Computed values

[r²SCAN] (11-20)-oriented AlBN2 surface (#156), t_film = 8.6 Å (remark: doubtful: it includes the strain energy of another functional's geometry): surface energy = 1.1 J/m²
[PBE+rVV10L] InAl7P6As2 (#5) (remark: doubtful: it includes the strain energy of another functional's geometry): formation energy = -0.5 eV per atom
[PBE] stannite CoCu2SiS4, neutral silicon-on-copper antisite (Si_Cu), simulation box of 32 atoms (remark: not the ground state): mean outward shift of the defect site's first shell of neighbours = -0.059 Å, largest shift of a host atom = 0.115 Å
[r²SCAN] AlInN2 (#156): lattice constant a = 3.316 Å, lattice constant c = 10.87 Å, density = 5.447 g/cm³, mean distance to the nearest neighbour = 1.970 Å, shortest distance between two atoms = 1.864 Å
[PET-MAD-S 1.6 (machine-learned potential)] Al2In4As3N3 (#8): formation energy = -0.4 eV per atom
[PBE+D3(BJ)] Ga2TeSe (#8), two-dimensional (2D) nanosheet, 2-layer stack (remark: doubtful): ionization energy = 5.3 eV
[HSE06@PBE] (0001)-oriented phenacite-type Ge3N4 surface, t_film = 6.2 Å: calculated band gap = 2.4 eV
[PBE] ZrHf3SSe7 (#8), two-dimensional (2D) nanosheet, 1-layer: calculated smallest direct gap = 0.532 eV
[PBEsol+D3(BJ)] Ga2NAs (#156): calculated gap between filled and empty levels = 0.000 eV
[vdW-DF] WNbS4 (#187), vanadium at the niobium position, 1 in every 4 substituted (remark: doubtful: it includes the strain energy of another functional's geometry): substitution energy = 0.5 eV
[HSEsol] Mo2SSe3 (#31): calculated smallest direct gap = 1.717 eV
[PBEsol] Sc3AlN4 (R-3m), (11-20) surface, 6.2 Å film: ionization energy = 3.7 eV
[LDA] GaInSSe (#187), neutral indium-on-gallium antisite (In_Ga), 32-site supercell, all Δμ = 0 relative to the elemental phases (remark: doubtful: it includes the strain energy of another functional's geometry): formation energy = 0.2 eV
[r2SCAN+D3(BJ)] (11-20)-oriented Zn3CdO4 surface (#156), t_film = 6.7 Å (remark: doubtful: it includes the strain energy of another functional's geometry): surface energy = 1.1 J/m²
[PBEsol] ZnCdO2 (#160), neutral oxygen self-interstitial (O_i), simulation box of 28 atoms: calculated gap between filled and empty levels = 0.000 eV
[PBE] CuAu-type GaInP2, magnesium at the indium position (Mg_In), 1 in every 8 substituted (remark: doubtful): substitution energy = 0.1 eV
[PBEsol] Al2SrSi2 (#164), neutral strontium-site vacancy (V_Sr), simulation box of 30 atoms: density of states within about 0.4 eV of the Fermi level = 0.256 states/eV per atom
[r²SCAN] CoNiCu2Al6 (P3m1), (11-20) surface, 4.0 Å film: work function = 4.6 eV
[rev-vdW-DF2] alpha-SnO, two-dimensional (2D) nanosheet, 5-layer stack: ionization energy = 4.4 eV; vs measured: SnO (P4/nmm): ionisation energy 4.65 eV (film, p-type, measured in air, photoelectron spectroscopy in air)
[PBE] Al, (111) slab, thickness of about 12 Å, with substitution of the outermost Al by Sb: work function = 4.1 eV
[r²SCAN] PdCs2C2 (#164), boron at the carbon position (B_C), 1 in every 12 substituted (remark: doubtful): net spin moment of the cell = 1 μB, largest spin moment on one atom = 0.223 μB
[r²SCAN] hcp Mg: density of states within about 0.4 eV of the Fermi level = 0.342 states/eV per atom
[PBEsol] ZnS, (110) slab, film thickness ~10 Å: lattice constant a = 3.786 Å, lattice constant b = 5.355 Å, mean distance to the nearest neighbour = 2.278 Å, height between the outermost atoms = 7.855 Å
[r²SCAN] (010)-oriented orthorhombic Ag2SO4 surface, t_film = 8.5 Å: surface energy = 0.4 J/m²